First-principles data

Q: What does PBEsol give for transgranular (lattice) diffusion of Te in fcc Ag (remark: the same calculation in r2SCAN missed its lab check)?
A: The E$_{m}$(Te_Ag–V_Ag) is 0.77 eV.